Simulation summary

Task: estimate the DFT-PBEsol result for CuMnSb (I-4m2) (+0.75% biaxial strain parallel to (110)).
Answer: cell parameter a 4.236 Å, c 5.983 Å, calculated density 7.431 g cm⁻³, nearest-neighbor distance averaged over all atoms 2.593 Å, shortest Cu nearest-neighbour distance 2.593 Å and first-shell Cu bond distance (max.) 2.593 Å

Q: What does DFT-PBE give for PbSi₅Ge₆ (P3m1) (uniaxial strain ∥ [0001]: +1%)?
A: The cell parameter a is 4.022 Å, the c is 20.33 Å, the calculated density is 4.567 g cm⁻³, the nearest-neighbor distance averaged over all atoms is 2.460 Å, the shortest Ge nearest-neighbour distance is 2.414 Å and the first-shell Ge bond distance (max.) is 2.816 Å.

Q: What does DFT-r2SCAN give for TiRuPt₂Si₈ (P2/m) (pressure: 4 GPa)?
A: The cell parameter a is 6.482 Å, the lattice constant b is 3.817 Å, the c is 7.739 Å, the calculated density is 6.891 g cm⁻³, the nearest-neighbor distance averaged over all atoms is 2.473 Å and the average of the 8 shortest interatomic distances from the Pt site is 2.488 Å.

When Ta2O5 (phase not stated) is measured, the density is 8.2 g/cm³ (given as specific gravity).
Q: What does DFT-PBEsol give for Ta2O5 (Pmmn)?
A: The cell parameter a is 3.845 Å, the lattice constant b is 13.02 Å, the c is 3.867 Å, the calculated density is 7.584 g cm⁻³, the nearest-neighbor distance averaged over all atoms is 1.931 Å and the shortest Ta nearest-neighbour distance is 1.903 Å.

Q: What does PBE+D3(BJ) give for TiPtS4 (P2/m)?
A: The cell parameter a is 5.420 Å, the lattice constant b is 3.483 Å, the c is 5.775 Å, the calculated density is 5.656 g cm⁻³, the nearest-neighbor distance averaged over all atoms is 2.409 Å and the interaxial angle β in the conventional cell is 91.80 deg.

Task: estimate the DFT-PBEsol result for Zr₃CN₂ (P-3m1) (+2% biaxial strain parallel to (0001)).
Answer: cell parameter a 3.319 Å, c 7.840 Å, calculated density 6.963 g cm⁻³, nearest-neighbor distance averaged over all atoms 2.304 Å, shortest Zr nearest-neighbour distance 2.293 Å and first-shell Zr bond distance (max.) 2.352 Å

Q: What does DFT-r2SCAN give for Cu₂ScAlO₄ (C2/m) (uniaxial strain ∥ [010]: -1%)?
A: The cell parameter a is 11.48 Å, the lattice constant b is 2.999 Å, the c is 5.313 Å, the calculated density is 4.830 g cm⁻³, the nearest-neighbor distance averaged over all atoms is 1.882 Å and the shortest Cu nearest-neighbour distance is 1.846 Å.

Task: estimate the DFT-PBEsol result for TaMo₅N₆ (C2/m) (uniaxial strain ∥ [010]: -1.2%).
Answer: cell parameter a 12.41 Å, lattice constant b 2.811 Å, c 7.540 Å, calculated density 10.43 g cm⁻³, nearest-neighbor distance averaged over all atoms 2.153 Å and shortest N nearest-neighbour distance 2.141 Å